Computed values

layered hexagonal (held flat) ZnO with In on 8.33% of the cation sites and compensating vacancies on 4.17% of the cation sites (stress-free, one quasi-random Zn42In4O48 cell) was studied in HSE06 on r2SCAN+rVV10 geometries (remark: not checked against measurements), where its E_VBM − E_VBM(wurtzite), aligned at the anions equals -0.13 eV and its lowest unoccupied level relative to that of the wurtzite phase, aligned at the anions equals 0.06 eV.
Within HSE06 on r2SCAN+rVV10 geometries, rock salt Zn0.67Mg0.33O with Si on 4.17% of the cation sites and compensating vacancies on 4.17% of the cation sites (stress-free, one quasi-random Zn28Mg16Si2O48 cell) (remark: not checked against measurements) is found to have an E_VBM − E_VBM(wurtzite), aligned at the anions of -0.13 eV and a lowest unoccupied level relative to that of the wurtzite phase, aligned at the anions of 0.62 eV.
rock salt-type AlN:Mg,Zr (25% Mg, 25% Zr, relative to all cations) (zero external stress, random alloy modelled by one Al₂₄Mg₁₂Zr₁₂N₄₈ SQS) was studied in HSE06 on r2SCAN+rVV10 geometries (remark: not checked against measurements), where its E_VBM − E_VBM(wurtzite), aligned at the anions equals -0.41 eV and its lowest unoccupied level relative to that of the wurtzite phase, aligned at the anions equals -0.21 eV.